DFT results

Mn5 Ti4 V3 (010) [Amm2] by r2SCAN -> surface formation energy 2.39 J m⁻²
As2 Ba2 Ge1 [P21/c] by Boltzmann equation in r2SCAN+rVV10 -> off-diagonal share of the lattice thermal conductivity at room temperature from r2SCAN Boltzmann transport 7.47 %, κL anisotropy (max/min) at room temperature from the r²SCAN phonon BTE 1.13, minimum principal component of κph(300 K) from the BTE at the r²SCAN level 1.65 W m⁻¹ K⁻¹, mean fractional phonon linewidth at room temperature from r²SCAN Boltzmann transport calculations 1.33 %, average lattice thermal conductivity at room temperature from the Boltzmann transport equation with r2SCAN 1.77 W m⁻¹ K⁻¹
As1 Se1 Zr2 [R3m] by G0W0 from r2SCAN -> τe at 2 eV (G₀W₀) 4.0 fs, G₀W₀ IMFP for 2 eV electrons 1.3 nm, G₀W₀ IMFP for 5 eV electrons 0.6 nm, inelastic lifetime τ of 2 eV holes in the G0W0 approximation 3.9 fs, hole λ_inel (2 eV, G₀W₀) 1.9 nm
Cd1 Se1 Te1 Zn1 [R3m] by AMSET without the carriers' screening of phonons (r2SCAN's bands fitted to HSE06's, with spin-orbit coupling) -> AMSET-calculated hole mobility μh at 600 K 31 cm² V⁻¹ s⁻¹, AMSET power factor S²σ at optimal hole doping at 600 K 9.2 μW/(cm K²), p-type Seebeck coefficient S (10¹⁹ cm⁻³, 600 K, AMSET) 315 μV/K, maximum p-type thermoelectric figure of merit at 600 K (assumed κL) 0.34, μh (AMSET, 600 K, second-best axis) 42 cm² V⁻¹ s⁻¹, Fröhlich scattering rate for holes in the pristine material at 600 K 113.3 per ps
Bi2 O6 S1 [C2/c] by r2SCAN -> r2SCAN phonon thermal conductivity in the a direction at room temperature from Boltzmann transport theory 0.96 W m⁻¹ K⁻¹, b-axis lattice thermal conductivity at room temperature from the Boltzmann transport equation with r2SCAN 1.24 W m⁻¹ K⁻¹, r2SCAN BTE lattice thermal conductivity along c at room temperature 1.73 W m⁻¹ K⁻¹, Λ at κ_cum/κL = 0.5 (r2SCAN phonon BTE, 300 K) 2.2 nm, average LTC at room temperature excluding isotope scattering, from r2SCAN Boltzmann transport calculations 1.29 W m⁻¹ K⁻¹, 4-phonon to total scattering rate ratio for heat-carrying modes (phonon BTE, r2SCAN, 300 K) 16.9 %
Nd3 P1 S3 [R3c] by r2SCAN, Reuss's bound at 300 K -> r2SCAN Reuss-averaged bulk modulus at room temperature 73.2 GPa
Al1 Nb6 Sb1 (110) [Pm-3] by r2SCAN -> surface formation energy 2.11 J m⁻²
In2 S1 Te2 [Cc], temperature: 600, bands: hse06, carriers: holes, doping: 19 by AMSET without the carriers' screening of phonons (r2SCAN's bands fitted to HSE06's, with spin-orbit coupling) -> p-type Seebeck coefficient S (10¹⁹ cm⁻³, 600 K, AMSET) 388 μV/K, AMSET power factor S²σ at optimal hole doping at 600 K 6.3 μW/(cm K²), doping-optimised p-type AMSET power factor along the most favourable axis at 600 K 7.3 μW/(cm K²), p-type power factor anisotropy at 600 K (AMSET, best-axis peak over worst-axis value at the same doping) 1.3, maximum p-type thermoelectric figure of merit at 600 K (assumed κL) 0.29
Sb2TeI [R-3m] by r2SCAN+rVV10 -> phonon thermal conductivity κph in the direction where it is highest, from the Boltzmann equation with r2SCAN at room temperature 3.38 W m⁻¹ K⁻¹, κL enhancement of the isotopically pure crystal over natural abundance at room temperature in r2SCAN with van der Waals interactions 0.88 %
WBSe [R-3m], (0001) surface by r2SCAN+rVV10 -> work function 4.15 eV
Hf5Rh2In4 [Pbam] by r2SCAN -> hyperbolic window width ΔE 0.05 eV, C* value in CIELAB colour space 3, L* value 79, CIELAB red–green component 0.00, CIE b* 3, smallest principal plasma frequency ħω_p 1.09 eV
As2 Ge1 K2 [Ibam] by HSE06 -> theoretical smallest direct gap 1.71 eV
Mg4 Pd1 Y1 [Pmma] by phonons alone in r2SCAN, at 300 K -> electron mean free path λ at room temperature (r2SCAN, with any SOC correction) 7.8 nm, phonon contribution to the electrical resistivity at room temperature 22.89 micro-ohm cm
O1 Sc3 Zn1 [Pm-3m] by r2SCAN -> total magnetic moment per atom 0.00 Bohr magnetons per atom
Gd1 O4 V1 [I41/amd] by r2SCAN+U -> min ω_opt(Γ) 88 1/cm
NaInS2 [R-3m], temperature: 300, mass of: Na, mass: 85.0 by Boltzmann equation in r2SCAN, with Na's mass set to 85 -> directionally averaged κL at room temperature from the r2SCAN phonon BTE with one element's mass altered 2.57 W m⁻¹ K⁻¹, lattice thermal conductivity along the most conductive direction at room temperature (BTE, r2SCAN, atomic mass of one element changed) 2.93 W m⁻¹ K⁻¹, lattice thermal conductivity along the least conductive direction at room temperature (BTE, r2SCAN, one element's atomic mass modified) 1.86 W m⁻¹ K⁻¹, ratio of maximum to minimum directional lattice thermal conductivity at room temperature from the Boltzmann transport equation with r2SCAN and an altered atomic mass for one element 1.57, isotopically pure average lattice thermal conductivity at room temperature (r2SCAN, BTE, one element's mass changed) 2.57 W m⁻¹ K⁻¹, r²SCAN BTE mode-averaged phonon linewidth normalized by frequency at room temperature with mass substitution on one element 4.35 %
Au1 K2 P1 [Cmcm] by r2SCAN -> electronic contribution to the dielectric constant from r2SCAN 6.16
I1 O7 Sb5 [Pnn2] by r2SCAN with independent particles and HSE06's gap, where absorption reaches 1 per μm -> photon energy at which the absorption coefficient reaches 1 μm⁻¹ 3.70 eV
ordered Hf0.5Zr0.5O2 [P21] by r2SCAN, for one domain at 0 K -> abs(d33) 0.0 pC/N
osbornite (TiN) by r2SCAN -> smallest principal plasma frequency ħω_p 7.85 eV, plasma frequency anisotropy ωp,mid/ωp,max along the principal axes 1, solar absorptivity of a planar surface 23 %, visible light transmittance of a film 10 nm thick 72 %, plasmonic quality factor −ε1/ε2 at 633 nm 3.90, 633 nm reflectivity 86 %
rock-salt InTe by r2SCAN+rVV10, with independent particles -> film k at 193 nm 1.58, Re(ñ) of the film at 193 nm 1.31
Ag2CuSbSe4 [I-4], temperature: 300 by Boltzmann equation in r2SCAN+rVV10 -> mean fractional phonon linewidth at room temperature from r²SCAN Boltzmann transport calculations 12.70 %
Zr5Ga4 [P63/mcm] by r2SCAN -> hyperbolic window width ΔE 0.00 eV, C* value in CIELAB colour space 7, L* value 76, CIELAB red–green component 4, CIE b* 6, smallest principal plasma frequency ħω_p 1.76 eV
Sr5Nb3O13 [P63/m] by HSE06 -> theoretical band gap Eg 3.59 eV
As1 Be1 P1 Sn1 [Cc] by r2SCAN -> phonon thermal conductivity κph in the direction where it is highest, from the Boltzmann equation with r2SCAN at room temperature 29.30 W m⁻¹ K⁻¹
AgAlTe2 [Ibam] by DD-RSH-CAM with spin-orbit coupling -> theoretical band gap Eg 1.52 eV; vs observed: AgAlTe2 (chalcopyrite, I-42d): band gap = 2.27 eV (direct)
MgCu4Sn [F-43m] by r2SCAN -> total magnetic moment per atom 0.00 Bohr magnetons per atom
La1 Mn1 O6 Sb1 [P312] by Boltzmann equation in r2SCAN (remark: without scattering by spins) -> κL anisotropy (max/min) at room temperature from the r²SCAN phonon BTE 1.28, minimum principal component of κph(300 K) from the BTE at the r²SCAN level 7.04 W m⁻¹ K⁻¹, Tr(κL)/3 (r2SCAN, T = 300 K) 8.34 W m⁻¹ K⁻¹
Fe2 O6 W1 [P42/mnm] by r2SCAN+U -> largest atomic magnetic moment 3.99 μ_B, magnetization 0.00 T, energy of the lowest non-ferromagnetic order relative to the ferromagnetic state -96 meV per magnetic atom
Ni2 P3 Zr2 (40-3) [C2/m], non-spin-polarized by r2SCAN -> surface formation energy 1.35 J m⁻²
HoS [Fm-3m], (100) surface by r2SCAN -> work function 2.28 eV
Ba1 In2 Sb4 [Pnma] by r2SCAN+rVV10 -> elastic shear modulus 23 GPa, Young modulus 57 GPa